1. alpha-GaN, Ca-Ge pair ($\mathrm{Ca_{Ga}}$–$\mathrm{Ge_{Ga}}$), charge +1, spin 1/2, about C1 symmetry, nucleus: Ga with 4 N at 1.92 to 1.96 Å, 1.96 Å from the atom with the most spin, the lower in isotropic coupling's size of 2 such: HSE06 hybrid DFT nuclear quadrupole coupling constant (NQCC) of gallium-69 21.7 MHz, η$_{EFG}$ 0.40, integrated spin magnetization in the atom's Voronoi volume -0.008 electrons, s-projected spin magnetization within the atom's PAW sphere -0.006 electrons, p contribution to the site's PAW-sphere spin magnetisation -0.011 electrons, integrated d spin density inside the atomic PAW sphere 0.008 electrons